the gas-phase reaction Si(CH3)3(OCH3) + Si(NH2)4 → Si(CH3)3(NHSi(NH2)3) + CH3OH, second reactant: a molecular model of an amino group; surface modeled: silicon nitride | transition-state theory with Eckart tunneling on ωB97M-V//ωB97X-D3(BJ) (remark: not checked against measurements) | log10 k at 100 °C (high-pressure limit, k in cm³ molecule⁻¹ s⁻¹): -34.8 | log10 k at 200 °C (high-pressure limit, k in cm³ molecule⁻¹ s⁻¹): -30.8 | log10 k at 300 °C (high-pressure limit, k in cm³ molecule⁻¹ s⁻¹): -28.1 | log10 k at 400 °C (high-pressure limit, k in cm³ molecule⁻¹ s⁻¹): -26.3
Si3N4 film on the Si(001) substrate, Si atom (bonded to 4 Si at 2.32 to 2.37 Å; 3.2 Å from the defect's centre; 7.9 Å into the Si from the interface) at interstitial H (charge +1; 8.3 Å into the Si from the interface) in a stack | HSE06 (remark: one small model of the interface) | Si IAO charge (ground state): -0.01 e